First-principles data

When a surface Hf atom (bonded to 5 O and H, and to Si of the adsorbate; 0.9 Å below the adsorbate-free surface's top heavy atom) beside intact adsorbed SiHMe3 on clean (001) face of HfO2 in the monoclinic phase (adsorbate coverage of 0.95 per nm²) is calculated with r2SCAN on r2SCAN+rVV10 geometries (remark: the surface is metastable, as it has a lower form; at best metastable, as a reacted form is lower), the Hf Bader charge (ground state) is 2.57 e and the q_Bader(Hf) with the core hole (hole charge included) is 2.69 e.